Computed values

With DFT-PBE, we obtain for a two-dimensional crystal of BiSbSTe2 (remark: doubtful) a conduction band minimum below the vacuum level of 3.09 eV. With PET-MAD-S 1.6 (machine-learned potential), we obtain for Sn substituting for Mg in Ca2Mg3In (R-3m) (1 in 12) a ΔE_sub of -1.01 eV.